Relaxed structures from a DFT study of Zn substituting for Al at the Σ3 (112)[1-10] symmetric tilt grain boundary in CsCl-type RhAl

They can include metastable forms and reference structures, such as a clean host or a free molecule. Learned potentials proposed many of the starting structures, and made any amorphous part.

A slab (Al95Rh96Zn), relaxed in r2SCAN with the first 24 atoms held:
192
Lattice="8.4246 5.159 0 -8.4246 5.159 0 0 0 41.01" pbc="T T F"
Rh -4.213 4.344 18.525
Rh 0 4.344 18.525
Rh 4.213 4.344 18.525
Rh 0 9.503 18.525
Al 0 1.785 18.557
Al -4.212 6.944 18.557
Al 0 6.944 18.557
Al 4.212 6.944 18.557
Rh -2.107 2.648 19.896
Rh 2.106 2.648 19.896
Al -6.319 5.22 19.896
Al -2.106 5.22 19.896
Al 2.106 5.22 19.896
Al 6.318 5.22 19.896
Rh -2.106 7.807 19.896
Rh 2.106 7.807 19.896
Al 0 1.784 21.236
Al -4.212 6.943 21.236
Al 0 6.943 21.236
Al 4.212 6.943 21.236
Rh -4.213 4.344 21.27
Rh 0 4.344 21.27
Rh 4.213 4.344 21.27
Rh 0 9.503 21.27
Al -4.218 3.423 6.513
Al -0.005 3.423 6.513
Al 4.207 3.423 6.513
Al -0.005 8.582 6.513
Rh -0.006 0.833 6.588
Rh -4.218 5.992 6.588
Rh -0.006 5.992 6.588
Rh 4.207 5.992 6.588
Al -2.112 1.675 7.527
Al 2.1 1.675 7.527
Al -2.112 6.834 7.527
Al 2.1 6.834 7.527
Rh -6.324 4.23 7.652
Rh -2.112 4.23 7.652
Rh 2.101 4.23 7.652
Rh 6.313 4.23 7.652
Rh -0.007 2.568 8.915
Al -4.219 5.154 8.858
Al -0.007 5.154 8.858
Al 4.205 5.154 8.858
Rh -4.22 7.728 8.915
Rh -0.007 7.728 8.915
Rh 4.205 7.728 8.915
Al -0.007 10.312 8.858
Al -2.113 3.44 10.039
Al 2.099 3.44 10.039
Al -2.113 8.599 10.039
Al 2.099 8.599 10.039
Rh -6.325 6.023 10.101
Rh -2.113 6.023 10.101
Rh 2.099 6.023 10.101
Rh 6.311 6.023 10.101
Al -0.006 1.722 11.295
Rh -4.219 4.301 11.305
Rh -0.006 4.301 11.305
Rh 4.206 4.301 11.305
Al -4.218 6.881 11.295
Al -0.006 6.881 11.295
Al 4.206 6.881 11.295
Rh -0.006 9.46 11.305
Rh -2.112 2.6 12.522
Rh 2.1 2.6 12.522
Al -6.324 5.172 12.501
Al -2.111 5.172 12.501
Al 2.101 5.172 12.501
Al 6.313 5.172 12.501
Rh -2.112 7.759 12.522
Rh 2.1 7.759 12.522
Rh -0.005 0.874 13.722
Al -4.217 3.461 13.721
Al -0.004 3.461 13.721
Al 4.208 3.461 13.721
Rh -4.217 6.033 13.722
Rh -0.005 6.033 13.722
Rh 4.208 6.033 13.722
Al -0.004 8.62 13.721
Al -2.109 1.743 14.948
Al 2.103 1.742 14.948
Rh -6.322 4.329 14.946
Rh -2.109 4.329 14.946
Rh 2.103 4.329 14.946
Rh 6.315 4.329 14.946
Al -2.11 6.902 14.948
Al 2.103 6.902 14.948
Rh -4.215 2.606 16.123
Rh -0.002 2.606 16.123
Rh 4.21 2.606 16.123
Rh -0.002 7.765 16.123
Al -0.002 0.033 16.169
Al -4.215 5.192 16.169
Al -0.002 5.192 16.169
Al 4.21 5.192 16.169
Al -2.107 3.476 17.414
Al 2.105 3.476 17.414
Rh -6.32 6.069 17.388
Rh -2.107 6.069 17.387
Rh 2.105 6.069 17.388
Rh 6.317 6.069 17.387
Al -2.107 8.635 17.413
Al 2.105 8.635 17.413
Al -2.107 3.475 22.377
Al 2.106 3.475 22.377
Rh -6.319 6.069 22.406
Rh -2.107 6.069 22.406
Rh 2.105 6.069 22.406
Rh 6.317 6.069 22.406
Al -2.107 8.634 22.377
Al 2.105 8.634 22.377
Al -0.002 0.033 23.624
Al -4.215 5.192 23.625
Al -0.002 5.192 23.624
Al 4.21 5.192 23.625
Rh -4.214 2.608 23.671
Rh -0.002 2.607 23.671
Rh 4.21 2.607 23.672
Rh -0.002 7.766 23.671
Al -2.109 1.741 24.84
Al 2.103 1.741 24.841
Al -2.109 6.9 24.841
Al 2.103 6.9 24.84
Rh -6.321 4.326 24.851
Rh -2.109 4.326 24.851
Rh 2.103 4.325 24.85
Rh 6.315 4.325 24.85
Rh -0.004 0.878 26.069
Al -4.216 3.464 26.075
Al -0.003 3.463 26.074
Al 4.208 3.463 26.076
Rh -4.216 6.037 26.073
Rh -0.004 6.037 26.069
Rh 4.208 6.038 26.069
Al -0.004 8.622 26.075
Rh -2.111 2.595 27.278
Rh 2.101 2.593 27.28
Al -6.324 5.174 27.283
Al -2.111 5.174 27.283
Al 2.102 5.174 27.281
Al 6.313 5.174 27.281
Rh -2.112 7.752 27.28
Rh 2.101 7.753 27.278
Al -0.006 1.728 28.508
Rh -4.219 4.316 28.491
Rh -0.005 4.315 28.488
Rh 4.206 4.319 28.487
Al -4.218 6.89 28.518
Al -0.005 6.887 28.507
Al 4.207 6.889 28.509
Rh -0.008 9.474 28.488
Al -2.112 3.439 29.713
Al 2.101 3.438 29.714
Rh -6.329 6.016 29.703
Rh -2.108 6.016 29.702
Rh 2.101 6.021 29.695
Rh 6.31 6.021 29.695
Al -2.114 8.597 29.714
Al 2.099 8.598 29.713
Rh -4.219 2.585 30.905
Rh -0.009 2.577 30.904
Rh 4.205 2.579 30.895
Rh -0.005 7.736 30.903
Al -4.219 5.163 30.974
Al -0.002 5.157 30.972
Al 4.205 5.156 30.976
Al 8.412 5.157 30.972
Al -2.114 1.713 32.148
Rh -6.328 4.289 32.09
Rh -2.111 4.289 32.09
Rh 2.094 4.29 32.083
Rh 6.316 4.29 32.083
Al 2.1 6.872 32.147
Al 2.108 1.719 32.154
Al -2.121 6.879 32.154
Rh 4.207 5.984 33.348
Rh -0.009 0.791 33.359
Rh -4.217 5.95 33.359
Rh -0.001 5.95 33.358
Al -4.218 3.403 33.48
Al -0.009 3.397 33.461
Zn 4.206 3.419 33.533
Al -0.003 8.556 33.46
Rh 2.055 2.531 34.425
Rh -2.103 2.561 34.421
Rh -2.066 7.691 34.425
Rh 2.092 7.72 34.421
Al -6.328 5.139 34.496
Al -2.107 5.139 34.495
Al 2.11 5.134 34.475
Al 6.303 5.135 34.475

A slab (Al95Rh96Zn), relaxed in r2SCAN with the first 24 atoms held:
192
Lattice="8.4246 5.159 0 -8.4246 5.159 0 0 0 41.01" pbc="T T F"
Rh -4.213 4.344 18.525
Rh 0 4.344 18.525
Rh 4.213 4.344 18.525
Rh 0 9.503 18.525
Al 0 1.785 18.557
Al -4.212 6.944 18.557
Al 0 6.944 18.557
Al 4.212 6.944 18.557
Rh -2.107 2.648 19.896
Rh 2.106 2.648 19.896
Al -6.319 5.22 19.896
Al -2.106 5.22 19.896
Al 2.106 5.22 19.896
Al 6.318 5.22 19.896
Rh -2.106 7.807 19.896
Rh 2.106 7.807 19.896
Al 0 1.784 21.236
Al -4.212 6.943 21.236
Al 0 6.943 21.236
Al 4.212 6.943 21.236
Rh -4.213 4.344 21.27
Rh 0 4.344 21.27
Rh 4.213 4.344 21.27
Rh 0 9.503 21.27
Al -4.218 3.423 6.514
Al -0.005 3.423 6.514
Al 4.207 3.423 6.514
Al -0.005 8.582 6.514
Rh -0.005 0.833 6.588
Rh -4.218 5.992 6.588
Rh -0.006 5.992 6.588
Rh 4.207 5.992 6.588
Al -2.112 1.675 7.527
Al 2.1 1.675 7.527
Al -2.112 6.834 7.527
Al 2.1 6.834 7.527
Rh -6.324 4.231 7.652
Rh -2.112 4.231 7.652
Rh 2.101 4.231 7.652
Rh 6.313 4.231 7.652
Rh -0.007 2.569 8.916
Al -4.219 5.154 8.859
Al -0.007 5.154 8.859
Al 4.205 5.154 8.859
Al 8.418 5.154 8.859
Rh -4.22 7.728 8.916
Rh -0.007 7.728 8.916
Rh 4.205 7.728 8.916
Al -2.113 3.44 10.039
Al 2.099 3.44 10.039
Al -2.113 8.599 10.039
Al 2.099 8.599 10.039
Rh -6.325 6.023 10.101
Rh -2.113 6.023 10.101
Rh 2.099 6.023 10.101
Rh 6.311 6.023 10.101
Al -0.006 1.722 11.295
Rh -4.219 4.301 11.305
Rh -0.006 4.301 11.305
Rh 4.206 4.301 11.305
Al -4.218 6.881 11.295
Al -0.006 6.881 11.295
Al 4.206 6.881 11.295
Rh -0.006 9.46 11.305
Rh -2.112 2.6 12.523
Rh 2.1 2.6 12.523
Al -6.324 5.172 12.501
Al -2.111 5.172 12.501
Al 2.101 5.172 12.501
Al 6.313 5.172 12.501
Rh -2.112 7.759 12.523
Rh 2.1 7.759 12.523
Rh -0.005 0.874 13.722
Al -4.217 3.461 13.721
Al -0.004 3.461 13.721
Al 4.208 3.461 13.721
Rh -4.217 6.033 13.722
Rh -0.005 6.033 13.722
Rh 4.208 6.033 13.722
Al -0.004 8.62 13.721
Al -2.109 1.742 14.948
Al 2.103 1.742 14.948
Rh -6.322 4.329 14.946
Rh -2.11 4.329 14.946
Rh 2.103 4.329 14.946
Rh 6.315 4.329 14.946
Al -2.109 6.901 14.948
Al 2.103 6.901 14.948
Rh -4.215 2.606 16.123
Rh -0.002 2.606 16.123
Rh 4.21 2.606 16.123
Rh -0.002 7.765 16.123
Al -0.002 0.033 16.169
Al -4.215 5.192 16.169
Al -0.002 5.192 16.169
Al 4.21 5.192 16.169
Al -2.107 3.476 17.414
Al 2.105 3.476 17.414
Rh -6.32 6.069 17.387
Rh -2.107 6.069 17.387
Rh 2.105 6.069 17.387
Rh 6.317 6.069 17.387
Al -2.107 8.635 17.414
Al 2.105 8.635 17.414
Al -2.107 3.476 22.378
Al 2.105 3.475 22.377
Rh -6.32 6.069 22.406
Rh -2.107 6.069 22.407
Rh 2.105 6.069 22.406
Rh 6.317 6.069 22.405
Al -2.107 8.634 22.378
Al 2.105 8.634 22.377
Al -0.002 0.033 23.625
Al -4.214 5.192 23.625
Al -0.002 5.192 23.625
Al 4.21 5.192 23.625
Rh -4.214 2.608 23.671
Rh -0.002 2.608 23.671
Rh 4.21 2.607 23.671
Rh -0.002 7.766 23.671
Al -2.109 1.742 24.841
Al 2.103 1.741 24.841
Rh 6.315 4.326 24.849
Al -2.109 6.901 24.843
Al 2.103 6.9 24.841
Rh -6.322 4.326 24.85
Rh -2.109 4.326 24.852
Rh 2.103 4.325 24.85
Rh -0.004 0.879 26.068
Al -4.217 3.463 26.076
Al -0.003 3.463 26.076
Al 4.209 3.463 26.075
Rh -4.216 6.037 26.07
Rh -0.004 6.037 26.069
Rh 4.209 6.038 26.068
Al -0.004 8.622 26.075
Rh -2.111 2.594 27.278
Rh 2.103 2.593 27.278
Al -6.325 5.173 27.282
Al -2.111 5.175 27.286
Al 2.102 5.173 27.282
Al 6.313 5.175 27.282
Rh -2.111 7.757 27.276
Rh 2.1 7.752 27.278
Al -0.005 1.729 28.509
Rh -4.224 4.314 28.487
Rh -0.001 4.313 28.487
Rh 4.209 4.319 28.485
Al -4.217 6.889 28.51
Al -0.006 6.888 28.51
Al 4.206 6.889 28.509
Rh -0.009 9.478 28.485
Al -2.112 3.44 29.712
Al 2.103 3.44 29.714
Rh -6.326 6.018 29.699
Rh -2.112 6.012 29.679
Rh 2.101 6.018 29.699
Rh 6.312 6.022 29.699
Al -2.112 8.592 29.727
Al 2.097 8.599 29.715
Rh -0.003 2.583 30.905
Rh 4.186 2.595 30.897
Rh 4.202 7.742 30.905
Rh 0.012 7.753 30.897
Al -0.007 0.005 30.973
Al -4.209 5.171 30.975
Al -0.017 5.171 30.975
Al 4.206 5.164 30.973
Rh -6.321 4.298 32.091
Rh -2.113 4.267 32.09
Rh 2.095 4.298 32.091
Rh 6.312 4.311 32.098
Zn -2.113 6.871 32.129
Al -2.113 1.715 32.154
Al 2.101 1.721 32.15
Al 2.098 6.88 32.15
Rh 0.002 0.801 33.363
Rh -4.224 5.955 33.368
Rh 0.003 5.955 33.368
Rh 4.202 5.96 33.363
Al -4.216 3.402 33.473
Al -0.008 3.402 33.473
Al 4.213 3.399 33.465
Al -0.012 8.557 33.465
Rh -2.111 2.561 34.428
Rh 2.102 2.573 34.42
Rh 2.101 7.732 34.42
Rh -2.111 7.76 34.444
Al -6.313 5.155 34.49
Al -2.111 5.17 34.471
Al 2.092 5.155 34.49
Al 6.313 5.153 34.507
